VNi₅ [P1̄]
functional: hybrid DFT (HSE06)
density of states within about 0.4 eV of the Fermi energy: 0.604 states/eV per atom

BaSr₃SbBr₅ [Imm2], -2.4% biaxial strain in the (010) plane, other dimensions held
functional: DFT (PBEsol)
remark: doubtful
low-frequency dielectric constant: 8.8

SrCaAu₂Al₂ [P3̄m1]
functional: SevenNet-0 (machine-learned potential)
bulk modulus: 46 GPa

VGaF₆ [R3̄], +0.75% biaxial strain in the (0001) plane
functional: SevenNet-l3i5 (machine-learned potential)
E(ε) − E(0): 0.189 meV atom⁻¹
average in-plane stress (σxx + σyy)/2 (tensile > 0): 0.310 GPa

In2Al2SbAs3 [P-4m2], -0.75% uniaxial strain along [001]
functional: DFT (PBEsol)
E(ε) − E(0): 0.234 meV atom⁻¹
tension-positive uniaxial stress: -0.368 GPa

LaTiGaGe₂ [I4̄m2]
functional: DFT (LDA)
volume per atom: 19.3 Å3/atom

SiO2 [P6322], +1.6% uniaxial strain along [0001]
functional: DFT (PBEsol)
lowest optical phonon frequency at Γ (imaginary shown as negative): 29.83 cm⁻¹

Na₂LiTlI₄ [Cmmm], +1% biaxial strain in the (010) plane
functional: DFT (PBEsol)
remark: without LO-TO splitting
highest Γ-point phonon frequency: 195 cm⁻¹

AlAs [Pa-3]
functional: DFT (r2SCAN)
theoretical band-gap energy: 0.80 eV
experiment: AlAs (F-43m): band gap 2.15 eV (300 K)

LuRhH₆ [R3̄m]
functional: DFT (PBEsol)
Debye temperature ΘD from the average sound velocity: 428.1 K

RbCrTe₂ [R3m]
functional: PET-OMat-S (machine-learned potential)
volume per atom: 31.4 Å3/atom

rutile-type chromium dioxide
functional: SCAN
remark: not the ground state
net magnetic moment μ: 0.00 μB per atom
experiment: saturation moment per atom 0.67 μB (approximate)

palladium dioxide (PdO₂) [P3̄m1]
functional: SCAN+rVV10
directionally averaged hole effective mass (harmonic mean): 3.053 m0

Mg₂CdZnSe₄ [R3m]
functional: DFT (r2SCAN)
average electron effective mass: 0.16 m0

Na₃YO₃ [Pm3̄m], on the lattice of Na3LaO3
functional: OFR2
theoretical min. direct gap: 1.566 eV

Cu2HfP2 [P-3m1], at 8 GPa
functional: HSE12s
theoretical band-gap energy: 0.00 eV

LaYSc₂Sb₂ [Imma]
functional: DFT (LDA)
remark: doubtful: it includes the strain energy of another functional's geometry
enthalpy of mixing ΔH_mix from the P4/nmm end members YScSb and LaScSb: 20.84 meV atom⁻¹

HgIn₂Se₂Te₂ [C2]
functional: DD-r²SCANH
theoretical min. direct gap: 1.366 eV

Pb4CdTe5 [R-3m]
functional: DFT (PBEsol)
calculated density: 8.188 g/cm^3
⟨dNN⟩: 3.157 Å
cell parameter a: 4.496 Å
lattice constant c: 54.88 Å
⟨d⟩ from the Te site to its 6 NNs: 3.177 Å

orthorhombic silicon disulfide, -2.25% uniaxial strain along [010]
functional: PBEsol on HSE06 bands with spin–orbit coupling
directionally averaged electron mobility at room temperature: 80.44 cm² V⁻¹ s⁻¹
μn (∥ stress, 300 K): 85.37 cm² V⁻¹ s⁻¹
average electron mobility perpendicular to the stress at room temperature: 77.97 cm² V⁻¹ s⁻¹
hole mobility at room temperature averaged over x, y and z: 29.38 cm² V⁻¹ s⁻¹
hole mobility along the stress direction at room temperature: 10.95 cm² V⁻¹ s⁻¹
average hole mobility perpendicular to the stress at room temperature: 38.60 cm² V⁻¹ s⁻¹

BaHfP₂O₈ [P3̄m1], -1.5% biaxial strain in the (0001) plane
functional: MACE-MPA-0 (machine-learned potential)
E(ε) − E(0): 4.654 meV atom⁻¹
average in-plane stress (σxx + σyy)/2 (tensile > 0): -3.223 GPa

ZrSb2O6F2 [P-3m1]
functional: r²SCAN+D3(BJ)
average electron effective mass: 0.50 m0

NaLiCdTiO4 [I-4], +1.5% biaxial strain in the (001) plane
functional: hybrid DFT (HSE06)
theoretical min. direct gap: 5.302 eV

RbCsS [F4̄3m]
functional: DFT (r2SCAN)
directionally averaged hole effective mass (harmonic mean): 2.454 m0
arithmetic mean of the Voigt and Reuss shear moduli: 6.02 GPa
Young's modulus (Voigt–Reuss–Hill average): 16.08 GPa
C11: 27.63 GPa
C12: 10.54 GPa

Cd₂AlIn₃O₈ [R3̄m]
functional: hybrid DFT (HSE06)
average electron effective mass: 0.25 m0

cobalt phosphosulfide (CoPS) [Pmn2₁]
functional: TM
formation energy from the elements: -0.64 eV/atom

CuInSiO4 [Imma]
functional: DFT (PBEsol)
Debye temperature ΘD from the average sound velocity: 441.3 K

CdZn3GeO6 [R3m], on the lattice of CdZn3SnO6
functional: hybrid DFT (HSE06)
theoretical band-gap energy: 1.31 eV

CsPdO₆Cl [P312]
functional: DFT (PBEsol)
theoretical band-gap energy: 1.62 eV

RbCs2K2F5 [C2/m]
functional: DFT (PBEsol)
volume per atom: 22.4 Å3/atom

Ba₃Lu₂O₆ [I4/mmm]
functional: DFT (r2SCAN)
average electron effective mass: 1.13 m0

GeAsSe [Pnna], +2.25% uniaxial strain along [010]
functional: r²SCAN+D3(BJ)
E(ε) − E(0): 2.138 meV atom⁻¹
tension-positive uniaxial stress: 1.208 GPa